BiSbTe3 in P2/m, freestanding sheet, 1 layer by DFT-LDA => ionization potential (IP) 5.4 eV
W2NbReS8 (tungsten niobium rhenium sulfide), freestanding sheet by SCAN => ionization potential (IP) 6.0 eV
AgHF2 (11-20) in R-3m, 3.7 Å film by GGA-PBEsol => ionization potential (IP) 6.5 eV
wurtzite AlN (10-10) in P63mc, 13.5 Å film by HSE06@PBE => ionization potential (IP) 6.6 eV; vs experiment: AlN (P63mc): ionisation energy = 9.5 eV (air-exposed epitaxial film, unchanged after sputter and anneal, synchrotron ARUPS)
Bi2InSbTe6 in Pm, sheet, 2 layers by PBE+D3(BJ) (remark: doubtful) => ionization potential (IP) 5.1 eV
SiP, freestanding sheet by GGA-PBE => ionization potential (IP) 5.8 eV
Cs4CdAsP in R3m, (11-20) surface, 9.3 Å film by HSE06@PBE => ionization potential (IP) 2.8 eV
HfTiO4 (hafnium titanium oxide) in I-4m2, (100) facet, 7.8 Å film by PBE+U => ionization potential (IP) 6.6 eV
SiO2, (001) film, about 9 Å thick, with Se for the outermost O by PBEsol+D3(BJ) => ionization potential (IP) 6.5 eV
quartz-type GeO2 (0001), 5.7 Å film by PBE+D3(BJ) => ionization potential (IP) 8.1 eV
Ni2Cl3Br in C2/m, freestanding sheet, 1 layer by rev-vdW-DF2 => ionization potential (IP) 6.4 eV
MgS, (001) film, about 10 Å thick by GGA-PBEsol => ionization potential (IP) 5.6 eV